DFT (PBEsol) predicts that Sn substituting for Zr in monoclinic ZrO2 (P21/c) (1 in 8) has a substitution energy of 5.8 eV. BEEF-vdW gives CdZn3STe3 (No. 38) an electron effective mass m* of 0.08 mₑ. HSE06 hybrid DFT gives LaAg3Sb2 (P-3m1) a calculated electronic band gap of 0.2 eV. r2SCAN+SOC predicts that a substitutional Te impurity at the As site in CdSnGePAs (No. 1) (1 of 7 replaced) has an electronic density of states near the Fermi level (within about 0.4 eV) of 0.135 states/eV per atom. WC predicts that the (010) face of LaRhGe (No. 12) (8.8 Å thick) (remark: doubtful: it includes the strain energy of another functional's geometry) has an E_surf of 1.6 J/m^2. PET-OMat-S (machine-learned potential) gives a substitutional Te impurity at the S site in a sheet of NbS2H (1 of 18 replaced) a substitution energy of 0.6 eV. DFT-LDA gives a substitutional Sb impurity at the Te site (next to 1 Ga and 2 In) in a sheet of In2Ga4Te3S3 (dopant: Sb, 16.7%) (remark: doubtful) a M_tot per cell of 0.254 μB and a maximum local spin moment of 0.024 μB. MACE-MPA-0 (machine-learned potential) predicts that a neutral Zr-on-Al antisite in ZrGa2Al (I-4m2) (36-atom cell, from the pure elements) has an E_f of 0.7 eV. HSE06 hybrid DFT gives a nanosheet of MnAs2F12 (No. 2) (number of layers: 1) a magnetization M of 0.3 μ_B/atom. r2SCAN-L predicts that a substitutional Si impurity at the P site in CaAuP (No. 194) (1 of 8 replaced) has a calculated HOMO-LUMO energy gap ΔE_HL of 0.000 eV. r2SCAN meta-GGA predicts that the (10-10) face of Zr2Ga (No. 194) (16.7 Å thick) has an electronic density of states near the Fermi level (within about 0.2 eV) of 1.141 states/eV per atom. SevenNet-0 (machine-learned potential) gives ZrNbO4 (No. 109) (remark: without LO-TO splitting) a highest Γ-point phonon frequency of 576 1/cm.